At the HSE level, an O vacancy near the interface of m-ZrO<sub>2</sub>(001) on a-SiO<sub>2</sub> (6.2 Å deep in the a-SiO<sub>2</sub> layer measured from interface 2, bonded to 2 Si) (remark: one site in one model) shows a total spin magnetic moment (q = 0) of 0.00 μB and a shortest Si–Si internuclear distance across the vacancy with defect charge q = 0 of 2.43 angstrom.

According to r²SCAN, an O atom (bonded to 2 Ga and 1 Zn; 3.36 Å from the defect) at an O vacancy holding one H (charge -1; as H on metal; the missing O was bonded to 3 Ga; nearest metals Ga at 1.6 Å, Ga at 2.1 Å, Ga at 2.2 Å, Zn at 3.2 Å and Ga at 3.6 Å) in amorphous Ga-Zn mixed oxide with a molar Ga-to-Zn ratio of 5:1 (remark: such values missed their lab check; a learned potential made the glass; metals trap two of the electrons; the sign means little, as η is near 1) has an electric quadrupole coupling constant C_Q of the O-17 nucleus of 4.93 MHz and a quadrupolar asymmetry of 0.94.

According to RPBE//rev-vdW-DF2, cyclo-C(CH<sub>2</sub>CH<sub>3</sub>)(SiI<sub>3</sub>)CHCHCHCH adsorbed on the Co/Si-terminated CoSi<sub>2</sub>(110) surface (remark: the same calculation in rev-vdW-DF2 missed its lab check) has an adsorption energy, with more negative values meaning stronger binding of 0.11 eV and an E<sub>f</sub> (vs. CH<sub>4</sub>(g), SiH<sub>4</sub>(g), HI(g), H<sub>2</sub>(g)) of 6.67 eV.

According to r²SCAN, Hf on Al's site next to interstitial H in theta-Al2O3 (space group C2/m) (charge -2, Cs symmetry, local vibrational mode: the highest of 3) has a fractional contribution of the defect's hydrogen atom to the kinetic energy of the mode of 0.97.

At the LC-ωPBE-D3(BJ)/SMD//B3LYP-D4 level, the Si-Si bond rupture of SiHF-Si under attack by F⁻ (with NH<sub>4</sub>⁺) in aqueous solution, on an edge of a ten-atom cage of silicon with H caps, as on a (100) face (cluster model) (explicit solvation by 3 extra waters, 1 molar etchant in preassociated form, associative channel, distinct from the lowest channel identified) (remark: this method missed its lab check; rough, as a constrained structure stands in for a saddle) shows a Gibbs energy of activation at 25 °C taken as the largest increase from the reactants or any preceding minimum of 81.5 kJ/mol.

At the ωB97M-V/SMD//B3LYP-D4 level, the second transition state in the aqueous cleavage of the Si-C bond of Si(OSiH3)(OH)2-CH3 (a cluster model of a low-k organosilicate) by two HF (3 further explicit waters, etchant at 1 mol/L, its parts already together, associative path; at this point: Si-C breaks and 2 H transfers) shows a Wiberg index of the scissile Si–C bond to the leaving group of 0.43, an IAO atomic charge at the Si centre of 1.88 e and a partial charge on the leaving carbon from intrinsic atomic orbital analysis of -0.87 e.

At the optB88-vdW//rev-vdW-DF2 level, NH<sub>3</sub>(ads) → NH<sub>2</sub>(ads) + H(ads) on Ru(10-15) at a PhEt precoverage of 1.8 nm⁻² (1.69 nm² cell, PhEt: ethylbenzene) (remark: the same calculation in rev-vdW-DF2 missed its lab check on clean surfaces' barriers; the clean surface's cell may differ in width) shows an E<sub>TS</sub>(covered) − E<sub>TS</sub>(clean), both relative to the gas phase of 0.56 eV.

At the DD-r²SCAN level, the (Si<sub>Hf</sub>–Si<sub>Hf</sub>) defect complex in monoclinic HfO<sub>2</sub> (spin-polarized, total moment 1 μB at charge state +1 and 0 μB at charge state 0) shows an ε(+/0) − E<sub>v</sub> of 1.38 eV and an E<sub>c</sub> − ε(+/0) of 5.20 eV.

At the r²SCAN with HSE06 band edges level, Rh<sub>Y</sub> in YAl<sub>3</sub>N<sub>4</sub> (space group #8) (alloy with an ordered atomic arrangement) (remark: less sure for a partly filled d or f shell; a charge may not be stable; the host's gap may be too narrow) shows an ε(-/2-) − E<sub>v</sub> of 3.46 eV and an E<sub>c</sub> − ε(-/2-) of 0.25 eV.

At the PBE0-D3(BJ)//ωB97X-D3(BJ) level, the gas-phase ion-pair formation e⁻ + HfCl3(hmds) → HfCl2(hmds)⁺ (rearranged) + Cl⁻ + e⁻ (hmds: bis(trimethylsilyl)amido) (remark: not checked against measurements) shows a thermochemical threshold at 0 K of 7.05 eV.

According to rev-vdW-DF2 with HSE06 band edges, Co<sub>Ge</sub> in cristobalite-like GeSe<sub>2</sub> (space group #122) (μ<sub>i</sub> = μ<sub>i</sub>(pure element) for every species) (remark: not checked against measurements) has a formation energy with the Fermi level at midgap of 1.23 eV and a defect charge state q (E<sub>F</sub> at midgap) of 0.00 e.

According to r²SCAN, ZnO (P63mc) with Mn on 2.78% of the Zn sites (1.2×10²¹ cm⁻³) (periodic array of neutral dopants, at the undoped r2SCAN lattice, no spin-orbit coupling) (remark: not checked against measurements; other states lie between the host-like edges) has a calculated ΔE<sub>g</sub> on doping (host-like band edges) of 0.086 eV.

At the HSE06 on r²SCAN geometries level, an H atom (of a hydroxyl; nearest O at 0.968 and 2.43 Å; its O has Ga at 1.94 Å (which has 5 O), In at 2.36 Å (6 O)) at interstitial H (charge -1; as a hydroxyl; nearest metals Ga at 2.4 Å, Ga at 2.7 Å, In at 2.8 Å, In at 3.0 Å and Ga at 3.1 Å) in amorphous In-Ga-Zn oxide (In:Ga:Zn = 1:4:1) (remark: such values missed their lab check, which had only other elements; a learned potential made the glass; metals trap two of the electrons, and in HSE06 such forms are almost never as stable as charge +1) shows a quadrupolar coupling C_Q(²H) of 0.296 MHz and a quadrupolar asymmetry of 0.07.

According to PBEsol + defect scattering theory, the (V<sub>Cu</sub>–F<sub>i</sub>) defect complex in CuAl<sub>2</sub> (space group #140) (remark: not checked against measurements; only metastable, as the same atoms are lower as a pair) has a Δρ<sub>0</sub>,avg/c in the dilute limit of 7.31 μΩ cm per at.%.

At the PBEsol on r²SCAN geometries level, Ge<sub>Al</sub> in ScAl (space group #221) (remark: not checked against measurements) shows a solution energy of Ge relative to bulk Ge and bulk Al of -0.26 eV.

At the rev-vdW-DF2//r²SCAN+rVV10 level, the ligand transfer Cl* + Ga(CH3)3 → CH3* + GaCl(CH3)2, which hands CH3 to a top Ni atom (originally bonded to 5 Cl) on NiCl<sub>2</sub>(10-14) facet (1.44 nm² supercell) (remark: r2SCAN+rVV10 missed its lab check on barriers; a higher saddle may lie on the way; a lower path may exist; its electronic state is in doubt; the saddle may be that of another motion) shows a reverse barrier from the adsorbed products of -0.02 eV.